DFT results

Formula & Symmetry & Method & Result \\
\hline
BaCeAs₂O₈ & P-3 & r²SCAN & hull distance 35 meV/atom; cohesive energy 5.20 eV atom⁻¹; theoretical density 4.55 g/cm³ \\
Sr4IrPd & C2/c & r²SCAN & bulk resistivity times mean free path along the axis where the product is largest 56.6 ×10⁻¹⁶ Ω m² \\
Nb₂TiO₇ & Cm & r²SCAN & average Bader charge of Ti 2.35 e; average Bader charge of Nb 2.87 e; average Bader charge of O -1.16 e \\
K2PtCl6 & I4/m & r²SCAN+rVV10 shifted to the HSE06 gap & direct absorption onset at α = 1 μm⁻¹ 3.51 eV; computed absorption onset relative to the band gap 0.43 eV; direct absorption onset at α = 10 μm⁻¹ 4.02 eV; α_direct at λ = 589 nm 0.00 per μm; photovoltaic efficiency limit of a 0.5 μm film from direct optical transitions 1.5 % \\
RhNi₂Sb₆ & P-31m & r²SCAN & bulk resistivity times mean free path along the axis where the product is largest 36.0 ×10⁻¹⁶ Ω m² \\
Sn₃IrRh₂La₃ & P-62m & r²SCAN & elastic modulus c11 133 GPa; elastic modulus c12 86.5 GPa; elastic modulus c13 81.7 GPa; elastic modulus c33 168 GPa; elastic modulus c44 44.0 GPa \\
Fe₅As₄ & I4/m & r²SCAN & formation energy from the elements -0.1 eV atom⁻¹ \\
C15 Be₂Nb & - & r²SCAN & free-carrier plasma energy without interband screening 2.96 eV; position of the lowest plasmon resonance 18.81 eV; LSPR quality factor −ε′/ε″ (λ = 633 nm) 0.11; solar absorptance at zero transmittance 36 %; fraction of daylight transmitted by a 10-nm-thick film 23 %; average interband dielectric loss factor ε″ over the 800–2500 nm band 62 \\
ScZrPTe & R3m & r²SCAN & Te 5s electron count per atom (filled states) 1.7; occupied Te 5s band center relative to the Fermi level -12.33 eV; Te 5p electron count per atom (filled states) 4.5; occupied Te 5p band center relative to the Fermi level -3.95 eV \\
K₂CuSe₂O₆ & C2/m & r²SCAN shifted to the HSE06 gap & n at 589 nm along the indicatrix axis 47° from the crystallographic c axis 1.66; refractive index at 589 nm in a direction 22° from the a axis 1.83; b-axis refractive index at 589 nm 1.89 \\
VNb₃C₂P₂ & P3m1 & r²SCAN & Nb 4d electron count per atom (filled states) 4.1; V 3d electron count per atom (filled states) 3.9; occupied V 3d band center relative to the Fermi level -2.98 eV; C 2p electron count per atom (filled states) 3.2; occupied C 2p band center relative to the Fermi level -4.70 eV; P 3p electron count per atom (filled states) 3.6 \\
Ir₄NbLa₂Si₃ & P-4m2 & r²SCAN & intraband plasma frequency 2.40 eV; Fermi velocity v_F (rms) 2.41 ×10⁵ m/s; ρ_0 × λ 25.1 ×10⁻¹⁶ Ω m²; lowest free-carrier plasma energy 1.35 eV; Drude plasma energy (maximum over directions) 2.78 eV; ρλ along the most favorable axis 19.8 ×10⁻¹⁶ Ω m² \\